Compound; Symmetry; Case; Functional; Remark; Result
mercury tin sulfide HgSnS2; No. 99; -; MS2; -; mean carrier speed at the Fermi energy 8.728 10⁵ m/s
NiCoGeSi; No. 25; (100)-plane biaxial strain: -3%; GGA-PBEsol; -; "mean carrier speed at the Fermi energy 3.074 10⁵ m/s; E_strained − E_unstrained 11.74 meV atom⁻¹; average in-plane stress (tensile positive) -5.305 GPa"
Ag3Pt; Pm-3m; +2.25% biaxial strain in the (001) plane; r²SCAN; -; "mean carrier speed at the Fermi energy 9.653 10⁵ m/s; E_strained − E_unstrained 3.884 meV atom⁻¹; average in-plane stress (tensile positive) 1.895 GPa"
PtZn; P63/mmc; on the lattice of PtSn; GGA-PBEsol; -; mean carrier speed at the Fermi energy 4.410 10⁵ m/s
ordered Ba0.75Ca0.25; No. 225; -; LDA; doubtful; mean carrier speed at the Fermi energy 2.109 10⁵ m/s
InGaNSb; P3m1; +1% biaxial strain in the (0001) plane; PBE+D3; doubtful; mean carrier speed at the Fermi energy 4.149 10⁵ m/s
LaPb3 intermetallic; No. 221; -; SCAN; doubtful; mean carrier speed at the Fermi energy 5.622 10⁵ m/s
L12 Au3Pd; -; -; GGA-PBEsol; doubtful; mean carrier speed at the Fermi energy 9.078 10⁵ m/s